Simulation summary

crystal	system	functional	remark	log10 of the equilibrium site occupancy (fraction of sites) by the intact molecule at 250 °C, neglecting reactions
4H-SiC(0001), with one H on each top Si atom	tetrakis(tert-butoxo)hafnium adsorbed, 1.56 nm² cell, gas at 10 Pa	transition-state theory on optB88-vdW//r2SCAN+rVV10	not checked against measurements; on the hexagonally stacked one of this polytype's two terraces	-6.4